Within r2SCAN+D4, InKO2 (P6_3/mmc) is found to have a static ε_r of 9.4. MoW4Ta (P-3m1) was studied in DFT (PBEsol) (remark: without LO-TO splitting), where its ω_max(Γ) equals 248 1/cm. Within rev-vdW-DF2, Au2Nb3Ti3 (R32) is found to have a D(E) averaged from about 0.2 eV below to about 0.2 eV above E_F of 0.671 states/eV per atom. Within DFT (PBEsol), CsKGeCl6 (F-43m) is found to have a volume of 27.7 Å3/atom.